Computed values

DFT-PBE predicts that Pt3PdGeSi3 (space group Pm) (remark: doubtful: it includes the strain energy of another functional's geometry) has an E_form of -0.6 eV/atom.